{"compound": "Ta3Br8", "system": "2D slab", "method": "PBEsol", "workfunction [eV]": 4.0}
{"compound": "MoReS4", "space_group": "Pm", "system": "sheet, 2 layers", "method": "LDA", "workfunction [eV]": 4.7}
{"compound": "VCl3", "system": "sheet", "method": "PBE", "workfunction [eV]": 5.7}
{"compound": "Li2GaPTe", "space_group": "P4/mmm", "system": "(110) surface, 7.7 Å film", "method": "r²SCAN", "workfunction [eV]": 4.7}
{"compound": "rhombohedral Ga2GeTe(11-20) slab", "space_group": "R3m, no. 160", "system": "6.2 Å thick film", "method": "PBE", "workfunction [eV]": 4.6}
{"compound": "orthorhombic PdNiGeSi(100) slab", "space_group": "Pmn21, no. 31", "system": "3.4 Å thick film", "method": "PBEsol", "workfunction [eV]": 4.7}
{"compound": "monoclinic ordered FeGe0.5Si0.5(100) slab", "space_group": "P21, no. 4", "system": "13.7 Å thick film", "method": "PBE", "workfunction [eV]": 4.4}
{"compound": "rhombohedral Mg2Sn2As3(11-20) slab", "space_group": "R3m, no. 160", "system": "10.1 Å thick film", "method": "PBEsol", "workfunction [eV]": 4.2}
{"compound": "trigonal IrCo3Ru2(10-10) slab", "space_group": "P-3m1, no. 164", "system": "4.5 Å thick film", "method": "PBEsol", "workfunction [eV]": 4.7}
{"compound": "Ti2O", "system": "(10-10) thin film, ~10 Å thick, outermost Ti replaced by Co", "method": "PW91", "workfunction [eV]": 3.7}
{"compound": "TiSnSe4", "space_group": "C2/m", "system": "sheet, 1 layer", "method": "PBE+D3(BJ)", "workfunction [eV]": 5.7}
{"compound": "trigonal GeSSe", "space_group": "P3m1, no. 156", "system": "2D slab, 3 monolayers", "method": "LDA", "remark": "doubtful", "workfunction [eV]": 6.2}